Calculated properties

Q: What does r²SCAN+rVV10 give for ruthenocene on a clean gold (111) surface (coverage 0.86 per nm², intact) (remark: the real surface's reconstruction is left out)?
A: The shortest nonbonded distance from adsorbate C to surface Au is 3.04 Å.